DFT results

Interstitial H in AcVO4 (P21/c, #14) was studied in derived from HSE06, and from the study of a defect (r2SCAN, against HSE06's band edges), where its formation energy of H⁺ at hydrogen's donor level equals 1.50 eV.
Within derived from HSE06, and from the study of a defect (r2SCAN, against HSE06's band edges, with one trapped carrier's self-interaction removed), and from the study of a defect (r2SCAN, against HSE06's band edges), interstitial H in Sr3MoO6 (R-3, #148) is found to have a formation energy of H⁺ at hydrogen's donor level of 0.50 eV.
Within derived from HSE06, and from the study of a defect (r2SCAN, against HSE06's band edges, with one trapped carrier's self-interaction removed), and from the study of a defect (r2SCAN, against HSE06's band edges), interstitial H in Ba2Bi2O5 (P21/c, #14) is found to have a formation energy of H⁺ at hydrogen's donor level of 1.15 eV.